Q: What does r2SCAN+rVV10 give for rhombohedral CdInPS [#160] (absolute temperature 600 K)?
A: The lattice thermal conductivity is 6.9 W/(m K), the isotopically pure lattice thermal conductivity is 6.9 W/(m K), the lattice thermal conductivity in 100 nm grains is 3.8 W/(m K), the lattice thermal diffusivity is 4.3 mm²/s, the isochoric heat capacity is 1.60 MJ/(m³ K) and the heat capacity weighted anharmonic linewidth percent of frequency is 1.8.

Q: What does r2SCAN+rVV10 give for trigonal Ba2CaSe3 [#164]?
A: The isochoric specific heat at 298 K is 0.264 J/(g K).